First-principles data

Q: What does PBE+D3(BJ) give for Sb₂STe₂ in C2/m (remark: doubtful: it relaxed to a cell whose proportions differ from the given one's by over 8%)?
A: The heat of formation is -0.2 eV atom⁻¹.

Q: What does PBE+rVV10L give for the (112̄0) surface plane of trigonal Ti₂C in R3̄m (4.6 Å thick layer)?
A: The work function is 3.4 eV.

Task: estimate the GGA-PBEsol result for the (010) surface plane of Ge₂BiSbTe₅ in Cm (12.1 Å thick layer).
Answer: electron affinity 4.1 eV

Q: What does RPBE give for the (112̄0) surface plane of ordered Ga₀.₅Al₀.₅N in P3m1 (7.9 Å thick layer) (remark: doubtful: it includes the strain energy of another functional's geometry)?
A: The specific surface energy is 1.8 J/m^2.

Q: What does GGA-PBEsol give for the (100) surface of In2AlP3 in I-4m2 (4.1 Å film)?
A: The electron affinity is 3.8 eV.

Task: estimate the HSE result for Sr₂HfSnO₆ in I4/m.
Answer: calculated band gap Eg 5.5 eV

Task: estimate the GGA-PBEsol result for Mg3ZnO4 in R-3m.
Answer: calculated largest gap near EF 3.272 eV and calculated HOMO-LUMO gap 3.272 eV

Q: What does MACE-MPA-0 (machine-learned potential) give for a neutral missing Hf atom in TiHfCN in R3m (vs. pure elements, 28 atoms/cell)?
A: The formation enthalpy is 5.2 eV.